Simulation summary

Crystal, System, Functional, Remark, Result
carbon substituted for silicon at the (131) twin boundary in C54-structured TiSi2, "most stable site, one solute atom per 0.73 nm², with a the shortest axis and c the longest", DFT-r2SCAN, -, shortest C-Si distance from the solute 1.80 Å; shortest C-Ti distance from the solute 2.16 Å; Bader charge of the C solute -2.52 e; Voronoi volume of the C solute 11.3 Å³
C at the Ir(111)/3C-SiC(111) coincidence interface with Si-terminated SiC, "most energetically favourable site, 1 impurity atom per 0.77 nm², cell matching 4:3, misorientation 30°, strain on SiC 1.9%/1.9%", DFT-r2SCAN, "an idealized interface, with no sites tried inside the SiC", shortest C-Si distance from the solute 1.82 Å; shortest C-Ir distance from the solute 1.91 Å; Bader charge of the C solute -1.07 e; Voronoi volume of the C solute 10.2 Å³